Simulation summary

Task: estimate the r²SCAN+D3(BJ) result for MgCdSnS3 (P3m1).
Answer: formation energy -0.98 eV/atom

Q: What does GGA-PBEsol give for Sr3FeCu2O6 (C2/m)?
A: The density of states within about 0.4 eV of the Fermi level is 0.174 states/eV per atom, the spin polarisation near the Fermi level is -23.88 %, the shear modulus (Hill average) is 61.17 GPa, the Young's modulus (Hill average) is 156.7 GPa, the largest spin moment on one atom is 2.513 μB and the Poisson's ratio (Hill average) is 0.281.

Q: What does r²SCAN give for CoTe5 (P2/m) (under an applied pressure of 1 GPa)?
A: The density of states within about 0.2 eV of the Fermi level is 0.501 states/eV per atom.

Task: estimate the WC result for NaLiBe2Sb2 (P-3m1).
Answer: electron effective mass 0.36 m_e

Task: estimate the r²SCAN result for Co3Ga2Ge (Cmmm) (+3.6% shear strain between [100] and [001]).
Answer: mean distance to the nearest neighbour 2.427 Å, shortest distance from Co to its first shell of neighbours 2.417 Å and longest distance from Co to its first shell of neighbours 2.971 Å

Q: What does PET-MAD-S 1.6 (machine-learned potential) give for Fr3TeSe (P-6) (remark: doubtful)?
A: The volume is 46.8 Å³/atom.

Task: estimate the optB86b-vdW result for Sr2CN2BrI (Cm).
Answer: hole mass (harmonic mean over directions) 1.137 m_e

Task: estimate the HSE06 result for CdZn4SeTe4 (R3m) (under biaxial strain of -2.4% in the (10-10) plane).
Answer: strain normal to the (10-10) plane 2.035 %

Task: estimate the MACE-MPA-0 (machine-learned potential) result for Co5Ga (Cmmm).
Answer: volume 11.4 Å³/atom

Q: What does LDA give for WTe2 (R3m)?
A: The volume is 24.5 Å³/atom.

Task: estimate the SCAN result for Sc4Pt4Bi3Sb (P-43m) (remark: doubtful: it includes the strain energy of another functional's geometry).
Answer: energy of mixing from ScPtSb and ScPtBi in the F-43m structure 0.983 meV/atom

Task: estimate the GGA-PBEsol result for Re4S4Te3Se (R3m).
Answer: density of states within about 0.4 eV of the Fermi level 0.168 states/eV per atom

Task: estimate the r²SCAN result for Hf2Mo2C3 (I4/mmm).
Answer: volume 12.6 Å³/atom

Q: What does LDA give for HfYB4 (Pmmm)?
A: The formation energy is -0.85 eV/atom.

Q: What does rVV10 give for WSSe (Cm)?
A: The volume is 20.0 Å³/atom.

Task: estimate the r²SCAN+D3(BJ) result for HfNb3S8 (C2/m).
Answer: formation energy -1.38 eV/atom

Task: estimate the PET-MAD-S 1.6 (machine-learned potential) result for Mg2Ti2Au2AgZn (P-4m2) (remark: without LO-TO splitting).
Answer: highest zone-center phonon 273 cm-1

Q: What does WC give for ordered MgSe0.5Te0.5 (P4/mmm) (remark: doubtful)?
A: The hole mass (harmonic mean over directions) is 0.315 m_e.

Task: estimate the PET-OMat-S (machine-learned potential) result for VPt3Zn2 (P4/mmm) (remark: without LO-TO splitting).
Answer: highest zone-center phonon 282 cm-1

Task: estimate the sX-LDA result for CuGeF6 (P-1) (-1.5% biaxial strain in the (001) plane).
Answer: magnetic moment 0.12 μB/atom

Task: estimate the GGA-PBEsol result for Pb2ZnSn3S6 (C2/m).
Answer: computed band gap 0.22 eV

Task: estimate the r²SCAN result for Y2C3N6 (C2/m).
Answer: shortest distance from N to its first shell of neighbours 1.207 Å and longest distance from N to its first shell of neighbours 1.240 Å

Q: What does r²SCAN give for RuWP2 (P63/mmc)?
A: The density of states within about 0.2 eV of the Fermi level is 0.438 states/eV per atom.

Task: estimate the PET-MAD-S 1.6 (machine-learned potential) result for ScZrN (P-6m2) (under biaxial strain of -1.5% in the (11-20) plane).
Answer: energy relative to the unstrained cell 6.193 meV/atom and mean in-plane stress, positive in tension -4.220 GPa